{"compound": "RbNaThBr₆", "space_group": "P3̄1c", "method": "r²SCAN+rVV10", "remark": "has imaginary modes; without LO-TO splitting", "top zone-centre optical mode [cm⁻¹]": 213}
{"compound": "NaAsS₂", "space_group": "P2₁/c", "method": "r²SCAN", "remark": "without LO-TO splitting", "top zone-centre optical mode [cm⁻¹]": 412}
{"compound": "Zn₂PdO₄", "space_group": "P4₁22", "method": "r²SCAN", "remark": "without LO-TO splitting", "top zone-centre optical mode [cm⁻¹]": 629}
{"compound": "Sr₆ScCr(BO₃)₆", "space_group": "R3̄", "method": "r²SCAN+U", "remark": "without LO-TO splitting", "top zone-centre optical mode [cm⁻¹]": 1316}
{"compound": "MgNiF₅", "space_group": "C2/c", "method": "r²SCAN+U", "remark": "without LO-TO splitting", "top zone-centre optical mode [cm⁻¹]": 668}
{"compound": "SrCu₂(BO₃)₂", "space_group": "I4̄2m", "method": "r²SCAN", "remark": "without LO-TO splitting", "top zone-centre optical mode [cm⁻¹]": 1379}
{"compound": "two-layer pseudowollastonite (CaSiO₃)", "method": "r²SCAN", "remark": "without LO-TO splitting", "top zone-centre optical mode [cm⁻¹]": 1172}
{"compound": "Cs₂ThCl₆", "space_group": "P3̄m1", "method": "r²SCAN+rVV10", "remark": "without LO-TO splitting", "top zone-centre optical mode [cm⁻¹]": 306}